Computed values

Compound & Case & Functional & Result \\
\hline
pre-reaction complex of the gas-phase ligand exchange MoO$_{2}$Br$_{2}$ + BH$_{3}$ → MoH(O)$_{2}$Br + BH$_{2}$Br & singlet & ωB97X-D3(BJ) & entropy relative to the separated reactants at 298 K and 1 bar -146.0 J/(mol K); length of the extra molybdenum-boron bond connecting the two reaction partners 2.39 Å; bond order (Mayer) of the additional Mo···B bonding interaction between the reactants 0.28; length of the extra oxygen-boron bond connecting the two reaction partners 1.47 Å; bond order (Mayer) of the additional O···B bonding interaction between the reactants 0.85; Hirshfeld partial charge summed over the first reactant's atoms 0.09 e \\
solid Ge2H6S (SMILES [GeH3][S][GeH3]) & molecular crystal, space group Pbcn, 8 formula units per primitive cell, hypothetical packing copied from the Si analogue & rev-vdW-DF2 & Ge-S bond length (avg.) 2.261 Å; shortest intermolecular Ge···S distance 3.43 Å; min. intermol. Ge-Ge dist. 4.12 Å; shortest intermolecular Ge···H distance 3.20 Å \\